Simulation summary

Cs2LiInCl6 in R-3m by r2SCAN+rVV10 => B/G 1.75, compressional wave velocity 3.36 km s⁻¹, vt 1.92 km s⁻¹, Debye velocity 2.13 km s⁻¹, θD 211 K, minimum lattice thermal conductivity κ_min 0.44 W m⁻¹ K⁻¹
TlFe3F9 in Amm2 by r2SCAN+U => heat of formation -2.52 eV per atom
SrNiSb in C2/m by r2SCAN+rVV10 => shear modulus G 22.0 GPa, Young modulus 57.7 GPa, transverse contraction ratio 0.31, mass density 5.92 g/cm³, bulk modulus 49.3 GPa, universal anisotropy factor AU 1.6
Y₈SiBi₃Te₄ in R3̄m by r2SCAN+rVV10 => calculated band gap with SOC 0.00 eV
RbCuPdF₅ in Pnma by r2SCAN+U => principal component of the electric field gradient at the rubidium site -3.95 ×10²¹ V/m², electric field gradient asymmetry η at the rubidium nucleus 0.13, Rb quadrupolar coupling magnitude 12.8 MHz, highest Rb NQR frequency 6.40 MHz, principal component of the electric field gradient at the copper site -25.8 ×10²¹ V/m², electric field gradient asymmetry η at the copper nucleus 0.11
BiAl₂Se₄ in P4/nnc by hybrid DFT (HSE06) => calculated band gap Eg 3.02 eV
strontium metaborate in Cc by hybrid DFT (HSE06) => calculated minimum direct energy gap 7.56 eV, calculated band gap with SOC 7.48 eV
Cu4VCl6F in Cm by r2SCAN+U => ⟨q_Bader⟩(Cu) 0.78 e, ⟨q_Bader⟩(V) 1.55 e, ⟨q_Bader⟩(Cl) -0.65 e, ⟨q_Bader⟩(F) -0.78 e
LuCuSn in P6₃/mmc by DFT (r2SCAN) => average QTAIM atomic volume of Lu 15.8 Å3, average QTAIM atomic volume of Cu 17.6 Å3, average QTAIM atomic volume of Sn 28.1 Å3
ScPd₂Bi in Fm3̄m by DFT (r2SCAN) => D(EF) with spin-orbit interaction 0.31 per eV per atom
Na₅Gd₄Si₄O₁₆F in I4̄ by DFT (r2SCAN) => elastic constant C16 -4.0 GPa
TbNiZn in P6̄2m by DFT (r2SCAN) => nearest-neighbour Ni–Zn distance 2.51 Å, nearest-neighbour Tb–Ni distance 2.82 Å